Calculated properties

We ran PBEsol on tetragonal Ti2AgCu (P4mm) (+1.5% (001) biaxial strain, out-of-plane dimension fixed) (remark: doubtful: it includes the strain energy of another functional's geometry) and found that its elastic strain energy is 22.04 meV/atom.
When hexagonal TaAs (tantalum arsenide) (P6_3mc) is calculated with PBEsol, the D(E) averaged from about 0.2 eV below to about 0.2 eV above EF is 1.143 states/eV per atom and the average vF is 3.983 10⁵ m/s.
When HfTaCN (P3m1) is calculated with MACE-MPA-0 (machine-learned potential), the mean atomic volume is 12 Å^3/atom.
We ran r2SCAN on IrO2 (Pa-3) and found that its volumetric mass density is 12.81 g cm⁻³, its average nearest-neighbor distance ⟨dNN⟩ is 1.997 Å, its unit cell dimension a is 4.881 Å and its average nearest-neighbor distance at the 6-coordinate Ir site is 1.997 Å. When IrO2 (tetragonal, P42/mnm) is measured, the density is 11.66 g/cm³.
When Ag2NiSn (P4/nmm) is calculated with PBEsol, the unit cell dimension a is 4.190 Å, the unit-cell edge length c is 7.347 Å, the volumetric mass density is 10.12 g cm⁻³, the average nearest-neighbor distance ⟨dNN⟩ is 2.692 Å, the shortest Ag–neighbor distance in the first coordination shell is 2.696 Å and the longest Ag–neighbour distance in the first coordination sphere is 3.230 Å.
We ran r2SCAN on tetragonal KN3 (potassium azide) (P4/mmm) and found that its average electron effective mass is 0.70 m_e.
When orthorhombic Sc2GaAlN4 (Pmmm) (under 5 GPa pressure) is calculated with PBEsol, the unit cell dimension a is 3.040 Å, the cell parameter along the b axis is 4.314 Å, the unit-cell edge length c is 6.087 Å, the volumetric mass density is 5.047 g cm⁻³, the average nearest-neighbor distance ⟨dNN⟩ is 2.132 Å and the average nearest-neighbor distance at the 6-coordinate Ga site is 2.186 Å.
We ran PBEsol on rhombohedral SrSn2As2 (R-3m) (+1.6% (0001) biaxial strain) and found that its elastic strain energy is 4.337 meV/atom and its ⟨σ∥⟩ (tension positive) is 1.590 GPa.